At the RPBE-D3//r2SCAN+rVV10 level, Zr(OEt)4 adsorbed on α-cristobalite SiO2(101) with 4.9 single silanols per nm² (molecular adsorption, coverage 0.61 nm⁻²) (remark: the same calculation in r2SCAN+rVV10 missed its lab check; counts from the monomer, though the vapour can be largely dimers) shows an adsorption energy E<sub>ads</sub> (negative = exothermic) of -1.25 eV.
According to scalar-relativistic ωB97M-V, the isolated neutral Cu–Ge diatomic system (lowest-energy spin-unrestricted solution found) (remark: unlike r2SCAN's) has an excess of α over β electrons at an interatomic distance of 0.4 Å of 1.
According to optB88-vdW//rev-vdW-DF2, the loss of one H atom from adsorbed BHF to the Rh(211) surface, leaving BF* and H* (remark: not checked against measurements) has a ΔE<sub>r</sub> (each adsorbed species calculated separately) of -1.34 eV.
According to r2SCAN meta-GGA, a Cd<sub>Si</sub> center in β-trisilicon tetranitride (lowest-energy configuration for each charge state) (remark: not checked against measurements) has a relaxation volume at charge -2, Fermi level at the top of the valence band of 16.2 Å3, a defect relaxation volume in charge state -2 at E<sub>F</sub> = E<sub>CBM</sub> of 11.6 Å3, a rate of change of the formation energy with equibiaxial tensile strain in (001), charge -2, Fermi level at the top of the valence band of -367 meV/%, a minimum ∂E<sub>form</sub>/∂ε over orientations, uniaxial tension along [100] with lateral relaxation, charge state -2, Fermi level at E<sub>v</sub> of -154 meV/% and a maximum strain derivative of the defect formation energy over orientations, uniaxial tension along [100], charge state -2, Fermi level at the VBM of -46 meV/%.
At the LAK level, HfNi<sub>4</sub>P<sub>2</sub> in P4<sub>2</sub>/mnm (crystal structure from r2SCAN) shows an average Fermi velocity of 2.89 ×10⁵ m/s.
At the PBEsol ΔSCF on r2SCAN geometries level, the N<sub>i</sub>-Bi<sub>Si</sub> complex in diamond cubic elemental silicon in Fd-3m (charge +2, atom: Bi with 4 Si at 2.64 to 2.77 Å, part of the defect) (remark: such values missed their lab check, which had only other elements; one k-point can split like atoms by about 0.3 eV; the frozen core may make Bi's shifts too large; less sure, as charge may have moved towards the hole) shows a Bi 4f binding energy minus that of bismuth substituting for silicon in charge state +1 of 0.20 eV.
At the CCSD(T)//ωB97X-D3(BJ) level, cleavage of the HfHCl<sub>2</sub>–Cl bond in gas-phase HfHCl<sub>3</sub> (remark: not checked against measurements) shows a BDE(0 K) of 5.39 eV.
According to B2GP-PLYP-D3(BJ)//ωB97X-D3(BJ), the gas-phase dissociative ionization e⁻ + GeMe(OMe)2 → GeMe(OMe)⁺ + OCH3 + 2 e⁻ (remark: not checked against measurements) has an E<sub>th</sub> (thermochemical, 0 K) of 10.35 eV.